Simulation summary

Compound  Symmetry  Case  Functional  Remark  Result
RhAlI₆  C2  -  r2SCAN+D3(BJ)  -  hole mass (harmonic mean over directions) 1.423 m_e
Li₃Sb  Fm-3m  +2.4% shear strain between [110] and [001]  HSE06  without LO-TO splitting  top optical phonon 357 cm-1